compound, symmetry, system, functional, remark, surface energy [J/m²]
CrNi5Zn4, P4/mmm, "(110) surface, 3.6 Å film", HSEsol, doubtful: it includes the strain energy of another functional's geometry, 2.02
Sr2Fe2OSe2F2, I4/mmm, "(100) surface, 6.0 Å film", PET-OMat-S (machine-learned potential), -, 0.77
Sr₂Cu₂CoO₂Se₂(100) surface, I4/mmm, 3.9 Å film, LDA+SOC, doubtful: it includes the strain energy of another functional's geometry, 0.92
PtCu₄Ga(11-20) surface, P-3m1, 6.2 Å film, DFT (PBEsol), -, 1.49
Ta₃W₂Mo₃(010) surface, Immm, 9.0 Å film, DFT-LDA, doubtful: it includes the strain energy of another functional's geometry, 3.43
FePdNi₄(100) surface, C2/m, 15.1 Å film, PET-OMat-S (machine-learned potential), -, 2.25
MgScGa(10-10) surface, P6₃/mmc, 12.3 Å film, r2SCAN meta-GGA, -, 1.67
Ti3Pt2PdZn2Al, Amm2, "(010) surface, 19.3 Å film", r2SCAN meta-GGA, -, 2.26
CaAu₂GaGe(100) surface, P4/nmm, 8.6 Å film, r2SCAN meta-GGA, -, 0.89
Co₅Se₈(001) surface, F-43m, 4.8 Å film, HSE06 hybrid DFT, doubtful: it includes the strain energy of another functional's geometry, 0.62
ordered In₀.₅Al₀.₅S(100) surface, C2, 20.0 Å film, mBEEF, doubtful: it includes the strain energy of another functional's geometry, -0.08
TaWMo₄(100) surface, Cmmm, 6.7 Å film, EAM (force field), -, 2.26